Computed values

According to harmonic transition-state theory on r²SCAN+rVV10//rev-vdW-DF2, the reaction cyclo[CH(SiCl)CHCHCHCH]* → (Cp)* + SiCl* on Si-terminated Mo₅Si₃(110) (remark: the same calculation in rev-vdW-DF2 missed its lab check on barriers) has a decadic logarithm of the forward rate coefficient in s⁻¹ at 200 °C of 3.9, a decadic logarithm of the forward rate coefficient in s⁻¹ at 300 °C of 5.6, a decadic logarithm of the forward rate coefficient in s⁻¹ at 400 °C of 6.8 and a log10 of the reverse rate constant in s⁻¹ at 300 °C, per site at unit coverages of 8.4.
At the DFT-PBEsol level, the band of the O-H stretch of hydrogen-bonded OH2 bonded to Mg (one mode per cell) at the reacting site before the step Mg-O-H* + Hf(NMe2)4 → Mg-O-Hf(NMe2)3* + HNMe2 (earlier: MgCp2 binds at O-H and loses Cp as CpH, then H2O replaces the grafted group's Cp with OH, releasing CpH) on OH-terminated α-cristobalite SiO₂(101) with 4.9 single Si-OH groups per nm² (1.6 nm² cell) (remark: other bonds also changed, which the equation doesn't show) shows a bond length averaged over the stretching bonds of 1.016 Å.
At the r²SCAN on HSE06 geometries level, a substitutional scandium impurity at the hafnium site adjacent to a substitutional scandium impurity at the hafnium site in ordered Hf₀.₅Zr₀.₅O₂ (#7) (polar orthorhombic phase, Hf and Zr in alternate (001) planes, charge -1, spin 1/2, about C1 symmetry, nucleus: O with 2 Sc at 2.15 to 2.25 Å and 1 Zr at 2.25 Å, with the most spin) (remark: this charge is never the stable one; in a test radical the isotropic part was over 25% off the all-electron value) shows a ¹⁷O Fermi contact term of -89.4 MHz and an anisotropic ¹⁷O hyperfine coupling constant b (A∥ = a + 2b) of -113 MHz.
At the PBEsol (partly with r²SCAN force constants) + T-matrix and Boltzmann transport level, a chlorine interstitial in GaAs (gallium monoarsenide) (charge +1, no free-carrier scattering) (remark: the same calculation in r2SCAN missed its lab check on dopants that give free carriers; the defect's scattering is probably a little low; from a small supercell, whose images affect the defect strongly; rough, as an atom is too loosely held to be harmonic) shows a 300 K lattice thermal conductivity at a defect density of 1E17 cm-3 of 35.9 W/mK, a lattice thermal conductivity κL (300 K, 1e18 defects/cm³) of 35.3 W/mK, a phonon contribution to the thermal conductivity at 300 K with 1 × 10¹⁹ defects per cm³ of 31.2 W/mK, a kph (300 K, defect conc. 1e20 cm⁻³) of 19.3 W/mK and a κ_lat(300 K) at a defect concentration of 1×10²¹ cm⁻³ of 8.68 W/mK.
According to DFT-r2SCAN, the recoil ejection of O from the surface of Ru(0001), with a quarter layer of O in hcp hollows (2×2) (kick 50° from the outward normal at a random open azimuth to the O atom, which has 3 O-Ru bonds to the surface and is outermost, 1.01 nm² cell at 0 K) has a mean O-Ru bond length between it and the substrate before the kick of 2.00 Å, a q_Bader of the kicked O (before the kick) of -0.87 e and a mean Bader charge on the bonded Ru neighbors before the kick of 0.22 e.
At the HSE06 on r²SCAN+rVV10 geometries level, tetragonal (P42/nmc) HfO2 with Gd on 12.5% of the cation sites and compensating vacancies on 3.12% of the O sites (clamped to the polar phase's (001) plane at -2% biaxial strain, in its own lowest orientation, one quasi-random Hf28Gd4O62 cell) (remark: not checked against measurements; the tetragonal cell is distorted, and is tetragonal only on average; 4f levels left out) shows a shift of the highest occupied level from its position in the polar Pca2_1 film, using anion alignment of 0.03 eV and a CBM relative to the polar Pca21 film's CBM, anion-aligned of 0.52 eV.
According to rev-vdW-DF2, BH3 adsorbed on Mo(321) precovered with 10.8 F per nm² (1.11 nm² cell) (remark: the layer rearranges into a higher form than its reference, and a lower one may exist) has a minimum adsorbate–surface B–Mo distance of 2.24 Å, a minimum adsorbate–surface H–Mo distance of 1.88 Å and a longest B-H bond length in the adsorbate of 1.31 Å.
According to DFT-HSE06, a substitutional fluorine impurity at the oxygen site adjacent to a substitutional magnesium impurity at the zirconium site in monoclinic zirconium(IV) oxide (charge 0, spin 1/2, on the O site with 3 Zr at a mean 2.09 Å, about C1 symmetry, nucleus: Zr with 7 O at 2.03 to 2.26 Å, 2.2 Å from the atom with the most spin) (remark: this charge is never the stable one; the isotropic part is numerically unsure by about 3 MHz; the isotropic part lacks core polarization) has an isotropic component of the ⁹¹Zr hyperfine tensor of 11.3 MHz.
At the harmonic transition-state theory on RPBE//rev-vdW-DF2 level, Si₃H₈* → SiH₃SiHSiH₃* + H* on NiSi₂(111), Si-terminated, 5.2 CH₂CHCH₂ nm⁻² precoverage (1.15 nm² cell) (remark: the layer has a lower arrangement that the search missed; the surface itself rearranges; the layer rearranges into a lower form than its reference; the search may have missed a lower arrangement of the layer; the barrier may be too low, as DFT didn't follow the whole path) shows a log10 of the probability of reaction per impinging gas molecule at 300 °C, provided the layer does not block it of -24.4.
According to LAK on r²SCAN geometries, an H atom (neighbours In at 1.73 Å (which has 3 O), In at 2.20 Å (4 O); nearest O at 2.39 and 2.71 Å) at an O vacancy holding one H (charge +1; as H on metal; the missing O was bonded to 2 In and 2 Zn; nearest metals Zn at 2.0 Å, In at 2.1 Å, In at 2.1 Å, Ga at 3.7 Å and Ga at 3.7 Å) in amorphous indium gallium zinc oxide with an atomic ratio of In:Ga:Zn = 5:1:6 (remark: such values missed their lab check, which had only other elements; a learned potential made the glass; includes a lasting rearrangement of the glass) has a ²H quadrupolar coupling constant (C_Q) of 0.069 MHz and an asymmetry parameter η of the electric field gradient tensor of 0.30.
According to HSE06 on r²SCAN+rVV10 geometries, Hf₀.₅Zr₀.₅O₂ with the monoclinic P21/c structure and dual cation substitution by La (6.25%) and Ta (6.25%) (clamped to the polar phase's (001) plane at +2% biaxial strain, in its own lowest orientation, one quasi-random Hf14Zr14La2Ta2O64 cell) (remark: not checked against measurements) has a shift of the highest occupied level from its position in the polar Pca2_1 film, using anion alignment of 0.04 eV and a CBM relative to the polar Pca21 film's CBM, anion-aligned of -0.08 eV.
At the DFT-HSE06 level, a substitutional vanadium impurity at the lanthanum site in hexagonal lanthanum sesquioxide (charge +1, spin 1/2, about Cs symmetry, nucleus: La with 7 O at 2.37 to 2.72 Å, 3.97 Å from the atom with the most spin, mean of 2 alike) (remark: hardly checked against measurements for such a metal; the isotropic part lacks core polarization) shows a lanthanum-139 principal hyperfine constant closest to zero of -2.17 MHz, a lanthanum-139 principal hyperfine constant A2 (second largest in magnitude) of -2.58 MHz and a ¹³⁹La A-tensor principal component (largest in magnitude) of -3.14 MHz.
According to r²SCAN+rVV10, a surface Zn atom (bonded to 3 O, and to N of the adsorbate; 1.3 Å below the adsorbate-free surface's top heavy atom; one of 3 alike) beside the adsorbed product of the step OH* + N2H4 → NHNH2* + H2O on hydroxylated wurtzite ZnO(0001), with 5.6 bridging OH per nm² (coverage 0.92 per nm²) (remark: the slab has an unscreened polarization field; the product may have lower forms) has a Zn-O bond length (min) of 1.93 Å, a longest Zn–O bond length of 1.97 Å and a length of the Zn-N bond to the adsorbed species of 2.06 Å.
According to HSE06 on r²SCAN geometries, a Zn atom (bonded to 4 O; 3.33 Å from the defect) at an O vacancy with one H 3.7 Å away (charge +1; as H on metal; the missing O was bonded to 3 In and 2 Zn; the metals nearest to the vacant site are Zn at 2.2 Å, In at 2.2 Å, In at 2.3 Å, In at 2.5 Å and Zn at 2.5 Å) in amorphous indium gallium zinc oxide with an atomic ratio of In:Ga:Zn = 2:1:3 (remark: such values missed their lab check; a learned potential made the glass) has a nuclear quadrupole coupling constant C_Q of ⁶⁷Zn of 16.8 MHz.
At the r²SCAN+rVV10 level, the band of the bend of CH bonded to two C and Hf (mixed with the C-C stretch of CH bonded to two C and Hf; the 3rd highest in wavenumber of 6 such; one mode per cell) at the reacting site after the step HfCp(NMe2)3 → Hf(C5H5)(NMe2)2* + NMe2* on clean p(2×2)-reconstructed Si(100) surface with asymmetric dimers (1.2 nm² cell) (remark: the product may have lower forms) shows a harmonic frequency of 1090 cm-1.
At the DD-RSH-CAM level, a titanium interstitial in cubic ordered Ga₀.₈₇₅Al₀.₁₂₅As (#216) (an ordered alloy) (remark: a lower state may be missing; this method missed its lab check on levels) shows a zero-phonon line for electron capture in charge state +2 of 0.94 eV, an E_rel (e⁻ capture at q = +2) of 0.14 eV, an average phonon energy for electron capture in charge state +2 of 25 meV, a lower bound on the HR factor for electron capture at charge +2 of 5.6, a classical ΔEb for nonradiative electron capture at charge +2 of 1.15 eV and an emission peak energy for radiative electron capture in charge state +2 of 0.80 eV.
At the DFT-PBEsol level, the band of the bend of OH bonded to Ga and In (one mode per cell) at the reacting site before the step O-H* + ZnEt2 → O-ZnEt* + C2H6 on amorphous InGaZnO₄ surface with 6.9 OH groups per nm² (1.2 nm² cell) (remark: such values missed their lab check in r2SCAN+rVV10; one small patch, and a learned potential made the glass) shows a harmonic frequency of 795 cm-1.
At the r²SCAN ΔSCF level, a Ga atom (neighbours O at 1.81, 1.84, 1.84 and 1.89 Å; nearest metal Zn at 2.87 Å; 3.58 Å from the defect) at interstitial H (charge +1; as a hydroxyl; nearest metals Zn at 2.4 Å, Ga at 2.4 Å, Ga at 2.6 Å, Zn at 2.6 Å and Ga at 2.8 Å) in a-Ga-Zn-O (cation ratio Ga:Zn = 2:1) (remark: not checked against measurements; a learned potential made the glass; includes a lasting rearrangement of the glass; without the cell's charged background, about 0.2 eV higher per unit of positive charge) shows an EB(Ga 2p) − ⟨EB(Ga 2p, defect-free film)⟩ of 0.11 eV.
According to CCSD(T)//ωB97X-D3(BJ), the vapor-phase oxidative addition (OA) step MoBr₄ + H₂O → MoH(OH)Br₄ (remark: the same calculation in ωB97M-V missed its lab check on activation energies; a lower saddle may exist; its basis overbinds saddles with such heavy atoms, so the barrier is probably too low) has a ΔH‡ (298 K, singlet path, vs. separated reactants) of 190.5 kJ mol⁻¹.
At the DFT-r2SCAN level, P_Si–H near the SiO₂-on-Si(001) interface, model 3 (7.7 Å into the Si from interface 1) (remark: one site in one model; the passivant doesn't stay bonded at the defect; not checked against measurements) shows an E(products) − E(reactants) for passivation by atom exchange with molecular H₂, with εF at silicon midgap of 1.10 eV.
At the LAK with a full core hole on r²SCAN geometries level, an O atom (neighbours Ga at 1.95 Å (which has 5 O), In at 2.14 Å (5 O), In at 2.16 Å (6 O), In at 2.20 Å (6 O)) in amorphous indium gallium zinc oxide with an atomic ratio of In:Ga:Zn = 4:1:1 (defect-free, quenched sample 5, 1 eV broadening, energy scale calibrated to ZnO's measured peak) (remark: such values missed their lab check; a learned potential made the glass) shows an O K-edge absorption onset at a cross section of 0.25 Mb of 532.22 eV, a center of gravity of the O K-edge absorption from 528 to 548 eV of 538.67 eV, an O K-edge XANES peak energy (peak 1 of 2) of 534.0 eV and an energy of the 2nd of 2 peaks in the O K-edge XANES of 539.5 eV.
At the DFT-HSE06 level, O vacancy with added H near the amorphous ZrO₂/amorphous Al₂O₃ interface (0.6 Å into the amorphous ZrO2 from interface 1) (remark: one site in one model; not checked against measurements) shows a binding energy of H relative to a free H atom (positive if bound), charge state 0 before and after binding of 2.72 eV and an energy released on binding a free H atom, with the Fermi level at the conduction-band minimum of amorphous ZrO₂ of 3.05 eV.
According to DD-PBE0 on HSE06 geometries, a substitutional indium impurity at the tin site adjacent to a substitutional indium impurity at the tin site in rutile tin(IV) oxide (#136) (charge 0, spin 1, about Cs symmetry, nucleus: Sn with 6 O at 2.01 to 2.13 Å, 2.13 Å from the atom with the most spin) has a Voronoi atomic spin population ρ of -0.007 electrons.
At the r²SCAN+rVV10 on rev-vdW-DF2 geometries level, an ordered monolayer of the alcohol C18H38O (R-OH → RO* + ½ H2, R = octadecyl) on bare Al(111) substrate (3.63 molecules per nm², 1 per cell) (remark: not checked against measurements; a thicker slab binds a little more weakly) shows an energy change per molecule on reaction of the gas with the uncoated surface (negative if energy is released) of -2.57 eV.
According to DFT-r2SCAN, an added N atom (bonded to 3 Hf at 2.01 to 2.21 Å and 1 Ti at 2.37 Å; 2.4 Å into the amorphous HfO2 from the electrode's outer plane) at N on O's site (2.4 Å into the amorphous HfO2 from the electrode's outer plane) in a stack of TiN(001)/amorphous HfO₂/TiN(001) (remark: one small model of the interface; the stack has a lower, rebuilt form; includes a wider rearrangement of the stack) has a topological (Bader) charge of N in the ground state of -1.73 e and an electron gain Δn at the core-hole site (bands within ~1 eV of EF) of 0.00.
At the HSE06 ΔSCF on r²SCAN+rVV10 geometries level, a Si atom (bonded to H and 3 Cl) of intact adsorbed SiHCl3 on pristine (101) facet of anatase TiO₂ (coverage 0.86 per nm²) (remark: not checked against measurements; at best metastable, as a reacted form is lower) shows a Si 2p3/2 CLS (ref. Si bonded to H and 3 Cl in SiHCl₃ gas) of -0.57 eV.
According to DFT-r2SCAN, substitutional Al on Ru sites at the RuAl(110)/TiN(111) interface (Ti-terminated TiN) (one antisite atom per 1.64 nm², matched at 13:21 surface cells, rotated by 11.3°, TiN strained by 1.7% and -1.2%) (remark: not checked against measurements; an idealized interface, with no sites tried inside the TiN; the conductor would break within itself first) has a free-surface segregation energy of an antisite atom in RuAl, segregated to the RuAl fracture surface (negative if bound) of -0.99 eV.
At the DFT-HSE06 level, a manganese interstitial in ferroelectric orthorhombic hafnium(IV) oxide (remark: a lower state may be missing; this method missed its lab check on levels) shows a zero-phonon line for electron capture in charge state +3 of 3.66 eV, an E_rel (e⁻ capture at q = +3) of 1.55 eV, an average phonon energy for electron capture in charge state +3 of 78 meV, a lower bound on the HR factor for electron capture at charge +3 of 19.9, a classical ΔEb for nonradiative electron capture at charge +3 of 0.72 eV and an emission peak energy for radiative electron capture in charge state +3 of 2.11 eV.
According to DFT-PBEsol, one Cu adatom at the triangular-microfaceted B step of the Zn(0001) surface (remark: the same calculation in r2SCAN+rVV10 missed its lab check on barriers) has a terrace hopping barrier, upper terrace of 0.041 eV, an activation energy for adatom hopping along the foot of the step of 0.358 eV, a hopping barrier for interlayer transport down the step, measured from the upper-edge site of 0.068 eV, an ESB for a descending hop (descent transition state relative to terrace transition state) of 0.027 eV, an interlayer diffusion barrier by the exchange (push-out) mechanism, from the upper step edge of 0.030 eV and a Schwoebel barrier for exchange at the step edge (descent saddle less terrace saddle) of -0.011 eV.
According to r²SCAN+rVV10, wurtzite-structure AlN containing 12.5 at.% zinc and 4.17 at.% tungsten relative to total cations (stress-free, one quasi-random Al40Zn6W2N48 cell, uniform polarization reversal through the layered hexagonal structure) (remark: this method missed its lab check; real films switch at far lower fields) has a forward-switching intrinsic Ec, from the steepest gradient of the energy–polarization path of 24.3 MV/cm and an intrinsic coercive field from the maximum slope of the switching path, backward of 24.4 MV/cm.
At the HSE06 on r²SCAN geometries level, an In atom (bonded to 5 O; to 6 O without the defect; 2.10 Å from the defect) at an O vacancy with one H 3.3 Å away (charge -1; as H on metal; the missing O was bonded to 3 In and 1 Zn; the metals nearest to the vacant site are In at 1.7 Å, In at 2.1 Å, In at 2.5 Å, In at 2.7 Å and Zn at 3.7 Å) in amorphous indium gallium zinc oxide with an atomic ratio of In:Ga:Zn = 3:1:2 (remark: such values missed their lab check, which had only other elements; a learned potential made the glass; it may ionize in a larger cell; metals trap two of the electrons, and in HSE06 such forms are almost never as stable as charge +1; the sign means little, as η is near 1) shows a ¹¹⁵In NMR quadrupolar coupling parameter C_Q of 214 MHz.
According to RPBE at r²SCAN's lattice, a substitutional aluminum impurity at the gallium site adjacent to an oxygen self-interstitial in monoclinic gallium sesquioxide (charge +1, at a 6-fold site of Ga and a 3-fold site of O, C1 symmetry, local vibrational mode: the only one, mainly a stretch of O-O) (remark: its lab check passed, but had no case like this) has a harmonic vibrational frequency of 1109 cm-1.